First-principles data

With r2SCAN+rVV10//rev-vdW-DF2, we obtain for the reaction MoO2Br2(g) + 5/2 Si2H6(g) → MoSi2(s) + SiBr2(g) + 2 SiO(g) + 15/2 H2(g) (remark: this method missed its lab check, putting depositions too far uphill) a ZPE-uncorrected reaction energy (electronic energies only) of 1.88 eV, a reaction free energy at 200 °C with each gas at 1 bar of -2.27 eV, a reaction free energy at 300 °C with each gas at 1 bar of -3.06 eV and a reaction free energy at 400 °C with each gas at 1 bar of -3.85 eV.

With HSE06 hybrid DFT, we obtain for Pd on Hf's site in HfO2 in Pca21 (with the pure elements as reservoirs) (remark: a hybrid suits this metal reservoir poorly; not checked against measurements) a formation energy with the Fermi level at midgap of 9.95 eV, a lowest-formation-energy charge state at midgap of -2 e, a defect formation energy ΔHD,q (q = +2, EF = EV) of 9.94 eV, a defect formation energy ΔHD,q (q = +1, EF = EV) of 10.46 eV, a defect formation energy ΔHD,q (q = 0, EF = EV) of 11.24 eV and a defect formation energy ΔHD,q (q = -1, EF = EV) of 13.20 eV.

With B2GP-PLYP-D3(BJ)//ωB97X-D3(BJ), we obtain for the gas-phase dissociative electron attachment e⁻ + ZrCl4(PMe3) → ZrCl4⁻ + PMe3 (remark: not checked against measurements) a thermochemical threshold Eth(0 K) of -0.35 eV.

With LAK on r2SCAN geometries, we obtain for an O atom (neighbours Ga at 1.89 Å (which has 4 O), Ga at 1.92 Å (4 O), In at 2.37 Å (6 O), In at 2.38 Å (4 O); 2.63 Å from the defect) at an O vacancy (charge +1; the missing O was bonded to 2 In and 1 Ga; nearest metals In at 2.0 Å, In at 2.1 Å, Ga at 2.3 Å, Ga at 3.5 Å and In at 3.8 Å) in InGaZnO4 quenched into the amorphous state at 270 K ps⁻¹ (remark: not checked against measurements; a learned potential made the glass; this form is never the stable one in HSE06) a ¹⁷O Fermi contact term of -68.7 MHz, a smallest-magnitude principal component of the oxygen-17 hyperfine interaction of -58.9 MHz, an intermediate-magnitude principal value of the ¹⁷O hyperfine tensor of -59.2 MHz and a largest-magnitude principal value of the ¹⁷O hyperfine tensor of -87.9 MHz.